[ωB97X-D3(BJ)] gaseous TiF2(NMe2)2⁻, doublet, anion of: bis(dimethylamido)difluorotitanium: zero-point energy = 4.499 eV
[ωB97X-D3(BJ)] gaseous BMeCl⁺, singlet, cation of: chloro(methyl)boron: zero-point energy = 1.099 eV, lowest harmonic wavenumber = 294 cm-1, highest harmonic wavenumber = 3117 cm-1